First-principles data

crystal  case  method  remark  result
interstitial O near the interface of SiO2 on Si(110)  0.7 Å into the Si from interface 1, bonded to 2 Si at charge 0, Fermi level at the VBM of Si, against O2 molecules  hybrid DFT (HSE06)  one site in one model; not checked against measurements  formation energy, charge state 0 -2.92 eV
C2* on Ir(211)  -  RPBE//rev-vdW-DF2  the same calculation in rev-vdW-DF2 missed its lab check  formation energy relative to CH<sub>4</sub>(g) and H<sub>2</sub>(g) 3.16 eV
CH3C(C)CH3 adsorbed on Al/Ni-terminated NiAl(110)  -  rev-vdW-DF2  this method missed its lab check  formation energy relative to CH<sub>4</sub>(g) and H<sub>2</sub>(g) 3.58 eV
CH2CHCCH2 adsorbed on Rh(111)  -  RPBE//rev-vdW-DF2  the same calculation in rev-vdW-DF2 missed its lab check  formation energy relative to CH<sub>4</sub>(g) and H<sub>2</sub>(g) 4.55 eV
CHCC* on Mo(111)  -  optB88-vdW//rev-vdW-DF2  the same calculation in rev-vdW-DF2 missed its lab check  formation energy relative to CH<sub>4</sub>(g) and H<sub>2</sub>(g) 2.77 eV
TaCp(CO) adsorbed on Al-terminated Al3Ta(110)  -  r2SCAN+rVV10//rev-vdW-DF2  the same calculation in rev-vdW-DF2 missed its lab check  reaction energy to form it from solid tantalum and gaseous CH<sub>4</sub>, H<sub>2</sub>O and H<sub>2</sub> 6.49 eV
H(ads) on MoSi<sub>2</sub>(112) (tetragonal, Si termination, Si precoverage 9.7 nm⁻²)  slab area 1.24 × 10⁻¹⁴ cm² per cell  RPBE//rev-vdW-DF2  the same calculation in rev-vdW-DF2 missed its lab check on clean surfaces; the surface itself rearranges; the layer has a lower arrangement that the search missed  H<sub>2</sub>(g)-referenced formation energy -0.41 eV; change in E<sub>ads</sub> with respect to the pristine surface (positive = less strongly bound) 0.06 eV
Ti(CH<sub>3</sub>)<sub>2</sub> adsorbed on Si-terminated TiSi<sub>2</sub>(111) (Strukturbericht C54)  -  rev-vdW-DF2  this method missed its lab check  formation energy with Ti(s), CH<sub>4</sub>(g) and H<sub>2</sub>(g) as reference states 0.57 eV
substitutional F at the O site in a-InGaZnO with In:Ga:Zn = 3:1:1  in place of an O atom that had three In neighbors at 2.06, 2.06 and 2.17 Å, Fermi level at the bottom of the conduction band, with 1/2 F<sub>2</sub> and 1/2 O<sub>2</sub> as references  HISS  a learned potential made the glass; not checked against measurements; one site in one model  formation energy of the defect in the +1 charge state -1.31 eV; formation energy of the defect in the -1 charge state -0.96 eV
N on O's site in amorphous Ga-Zn oxide (Ga:Zn = 1:2)  at an O site originally bonded to Ga at 1.86 Å, Ga at 1.87 Å, Zn at 2.00 Å, Fermi level at the conduction band minimum, against ½N2 and ½O2  DD-PBE0  a learned potential made the glass; not checked against measurements, and a related check on crystals missed; one site in one model  formation energy of the defect in the +1 charge state 6.20 eV; formation energy of the defect in the -1 charge state 2.77 eV
interstitial H near the interface of Al2O3 on As-terminated In0.5Ga0.5As(001)  9.2 Å into the In0.5Ga0.5As from interface 1, the upper As-terminated (001) face of In0.5Ga0.5As against Al2O3, bonded to 1 As + 1 In at charge +1, bonded to 1 Ga at charge -1, Fermi level at the VBM of In0.5Ga0.5As, against H2 molecules  HISS  one site in one model; its depth differs with its charge; not checked against measurements  formation energy, charge state -1 2.43 eV
substitutional N at the O site in a-InGaZnO with In:Ga:Zn = 1:1:4  O site originally coordinated by three Zn (1.91, 1.95, 1.96 Å) and one In (2.18 Å), E<sub>F</sub> at the CBM, referenced to ½N<sub>2</sub> and ½O<sub>2</sub>  HSE06 (relaxed in HSE06)  a learned potential made the glass; not checked against measurements, and a related check on crystals missed; one site in one model  formation energy of the defect in the +1 charge state 6.03 eV; formation energy of the defect in the 0 charge state 4.92 eV; formation energy of the defect in the -1 charge state 4.35 eV
substitutional N at the O site in a-InGaZnO with In:Ga:Zn = 2:3:1  host O site with Ga/Zn/In/In neighbours originally at 1.86/2.05/2.10/2.30 Å, E<sub>F</sub> at CB minimum, w.r.t. ½N<sub>2</sub> and ½O<sub>2</sub>  HISS  a learned potential made the glass; not checked against measurements, and a related check on crystals missed; one site in one model  formation energy of the defect in the +1 charge state 5.93 eV; formation energy of the defect in the -1 charge state 3.60 eV
CH<sub>3</sub>C on Si-terminated Mo<sub>3</sub>Si(110)  -  rev-vdW-DF2  this method missed its lab check  formation energy relative to CH<sub>4</sub>(g) and H<sub>2</sub>(g) 1.80 eV
AlHF on Al/Rh-terminated RhAl(110)  -  RPBE//rev-vdW-DF2  the same calculation in rev-vdW-DF2 missed its lab check; a bond is so stretched that an adsorbate may be little more than its pieces  formation energy referenced to solid aluminum and HF gas -2.78 eV
F on O's site in amorphous In2O3  mean over sites, Fermi level at the conduction band minimum, against ½F2 and ½O2  DD-PBE0  a learned potential made the glass; not checked against measurements; the sites that gave a value needn't be typical; some sites trap no further electrons; some of its traps are shallow in r2SCAN, and may ionise in a larger cell  formation energy of the defect in the -1 charge state 0.65 eV
one Cl atom replacing one O atom in a-InGaZnO<sub>4</sub> cooled at a rate of 3 K ps⁻¹  where the host O had bonds of 1.84 Å to Ga and 2.06 and 2.12 Å to In, Fermi level at the bottom of the conduction band, with respect to 1/2 Cl<sub>2</sub> and 1/2 O<sub>2</sub>  DD-PBE0  a learned potential made the glass; not checked against measurements; one site in one model; the ion has left its site, so it's more like an interstitial near a neutral vacancy; includes a lasting rearrangement of the glass  formation energy of the defect in the -1 charge state 3.34 eV
CHNH<sub>2</sub>* on NiSi(010) (Ni/Si termination, cell with b < a < c)  -  RPBE//rev-vdW-DF2  the same calculation in rev-vdW-DF2 missed its lab check  E<sub>f</sub> [CH<sub>4</sub>(g)/NH<sub>3</sub>(g)/H<sub>2</sub>(g) reference] 1.23 eV
C(CHC)CHCHCHCH ring adsorbed on Ru(0001)  -  RPBE//rev-vdW-DF2  the same calculation in rev-vdW-DF2 missed its lab check  formation energy relative to CH<sub>4</sub>(g) and H<sub>2</sub>(g) 8.23 eV
substitutional F at the O site in a-InGaZnO with In:Ga:Zn = 1:2:1  site average, E<sub>F</sub> at the conduction-band edge, referenced to ½F<sub>2</sub> and ½O<sub>2</sub>  HSE06 (relaxed in HSE06)  a learned potential made the glass; not checked against measurements  formation energy of the defect in the +1 charge state -0.73 eV
an O vacancy in amorphous In-Ga-Zn oxide (In:Ga:Zn = 1:4:1)  mean over 9 sites with 3 Ga around the O site, Fermi level at the conduction band minimum, against ½O2  hybrid DFT (HSE06)  a learned potential made the glass; not checked against measurements; some of its traps are shallow in r2SCAN, and may ionise in a larger cell  formation energy of the defect in the 0 charge state 3.80 eV
Rh(C<sub>2</sub>H<sub>4</sub>)* on the Si-terminated RhSi(011) surface (MnP structure type, axes b < a < c)  -  r2SCAN+rVV10//rev-vdW-DF2  the same calculation in rev-vdW-DF2 missed its lab check  formation energy with Rh(s), CH<sub>4</sub>(g) and H<sub>2</sub>(g) as reference states 1.58 eV
Hf(HBr)(NH<sub>2</sub>)Br on Hf/N-terminated HfN(100)  -  r2SCAN+rVV10//rev-vdW-DF2  the same calculation in rev-vdW-DF2 missed its lab check; the program warned about an electronic state  reaction energy to form it from solid hafnium and gaseous HBr, NH<sub>3</sub> and H<sub>2</sub> -4.31 eV
fluorine substituting for oxygen in amorphous indium gallium oxide with In:Ga = 2:1  where the host O had bonds of 1.84 Å to Ga and 2.11 and 2.20 Å to In, Fermi level at the bottom of the conduction band, with respect to 1/2 F<sub>2</sub> and 1/2 O<sub>2</sub>  HSE06 (relaxed in HSE06)  a learned potential made the glass; not checked against measurements; one site in one model  formation energy of the defect in the +1 charge state -0.96 eV; formation energy of the defect in the -1 charge state 0.96 eV